DFT results

trigonal Cd3 Hg3 S5 Se1 in P3m1, no. 156 was studied in Stillinger-Weber (force field), where its elastic stiffness constant C44 equals 27.06 GPa, its Poisson's ratio from the Hill-averaged bulk and shear moduli equals 0.292, its longitudinal sound velocity vl (polycrystalline) equals 4.015 km s⁻¹, its polycrystalline shear wave velocity equals 2.176 km s⁻¹ and its Debye temperature from elastic constants equals 245.8 K.